| compound | symmetry | case | method | remark | result |
|---|---|---|---|---|---|
| MgHfN2 | R-3m | -1% uniaxial strain along [0001] | OFR2 | - | atomic volume 11.0 A^3/atom |
| GeMnSr | P4/nmm | -1% axial strain in the [001] direction | PBEsol+DMFT | - | long-time d-shell moment in the paramagnet (maximum over sites) 2.579 μB; maximum instantaneous local moment of a d shell 3.009 μB |
| Nb3Rh | Pm-3n | - | PBEsol | - | formation enthalpy -0.28 eV per atom |
| CdMgTe2 | P-4m2 | - | r2SCANh | - | calculated smallest valence-to-conduction band gap at the same k-point 2.509 eV |
| Lu2O2S | P-3m1 | - | r2SCAN | without LO-TO splitting | top zone-centre optical mode 492 cm-1 |
| FeMnSn2 | Fm-3m | - | WC | - | atomic volume 16.1 A^3/atom |
| In2N4ScY | I4/mmm | - | LDA | without LO-TO splitting | top zone-centre optical mode 500 cm-1 |
| BiSb3Se4Te2 | Cm | - | r2SCAN+D3(BJ) | - | atomic volume 29.4 A^3/atom |
| GeMnRhRu | F-43m | - | vdW-DF2 | - | softest optical mode frequency at q = 0 (negative if unstable) 155.9 cm-1 |
| WHfTiO6 | P312 | - | LDA | - | electronic DOS in a window of about ±0.2 eV centered on the Fermi energy 0.601 states/eV per atom; near-EF spin polarization 21.90 %; largest single-site spin moment (m_max) 0.702 μB |
| Mg3Se5TeZn3 | P3m1 | - | r2SCAN | - | direction-averaged hole mass mh (harmonic mean) 0.493 mₑ |
| CrF6GeIn | P3 | -0.75% axial strain in the [11-20] direction | r2SCAN+rVV10 | - | softest optical mode frequency at q = 0 (negative if unstable) 54.65 cm-1 |
| Fr2I6Mn | Fm-3m | - | HSE06 | - | atomic volume 46.1 A^3/atom |
| BaF6Sn | Fm-3m | biaxial ε∥ = -0.8%, (001) plane | PBEsol | - | total (electronic + ionic) dielectric constant 4.9 |
| Ba2O4Pt | Pbam | - | HSE06 | - | calculated VBM–CBM gap 2.32 eV |
| Mg2NSnY | P4/mmm | - | PET-OMat-S (machine-learned potential) | - | atomic volume 18.8 A^3/atom |
| CO5Zr6 | P4/mmm | - | SevenNet-l3i5 (machine-learned potential) | - | bulk elastic modulus 223 GPa |
| Au2MgTa | Pmmm | - | LDA | - | calculated VBM–CBM gap 0.00 eV |
| As2In5P3 | I-4m2 | - | r2SCAN | - | formation enthalpy -0.38 eV per atom |
| AgCMnSc2 | P4/mmm | - | r2SCAN | - | electronic DOS in a window of about ±0.4 eV centered on the Fermi energy 0.474 states/eV per atom; largest single-site spin moment (m_max) 3.079 μB |
| CaGa2In2 | P-3m1 | - | PET-OMAD-S (machine-learned potential) | - | softest optical mode frequency at q = 0 (negative if unstable) 37.37 cm-1 |
| Be2F3I | Cm | - | PET-MAD-S 1.6+D3(BJ) (machine-learned potential) | - | Voigt–Reuss–Hill shear modulus 9.51 GPa; VRH Young's modulus 23.34 GPa; Poisson's ratio (Voigt–Reuss–Hill average) 0.227 |
| AlCoCu | I4mm | - | PBEsol | - | bulk elastic modulus 175 GPa |
| AuRhSc2 | P4/mmm | - | PBEsol | - | electronic DOS in a window of about ±0.2 eV centered on the Fermi energy 0.713 states/eV per atom; mean magnitude of the group velocity on the Fermi surface 4.692 10⁵ m/s; Voigt–Reuss–Hill shear modulus 39.55 GPa; VRH Young's modulus 108.0 GPa; second-order elastic constant C11 169.5 GPa; second-order elastic constant C12 113.8 GPa |